Computed values

compound	case	theory	remark	result
initially bare GaN(10-10), after adsorbing 9.1 HBr per nm²	0.99 nm² cell	r2SCAN+rVV10	a rebuilt layer, which a real surface needn't reach	mean Bader charge of added Br bonded to 1 Ga -0.52 e; r(Br-Ga), average bond length for added Br atoms bonded to 1 Ga 2.295 Å
mono-H-terminated Ge(100)-(2×1) (one H bonded to each dimer atom) following adsorption of 0.8 HCl per nm²	1.28 nm² surface cell	r2SCAN+rVV10	a rebuilt layer, which a real surface needn't reach	mean Bader charge of added Cl bonded to 1 Ge -0.57 e; r(Cl-Ge), average bond length for added Cl atoms bonded to 1 Ge 2.191 Å
hexagonal La₂O₃(0001) dosed from the pristine state to 0.8 adsorbed HCl per nm²	1.20 nm² surface cell	r2SCAN+rVV10	-	mean Bader charge of added H bonded to 1 O 0.58 e; r(H-O), average bond length for added H atoms bonded to 1 O 0.967 Å
(10-10) face of β-Si₃N₄ (4.5 NH₂ + 4.5 NH per nm²) after adsorption of 0.8 HF per nm²	1.32 nm² surface cell	r2SCAN+rVV10	-	mean Bader charge of added F bonded to 1 Si -0.89 e; r(F-Si), average bond length for added F atoms bonded to 1 Si 1.622 Å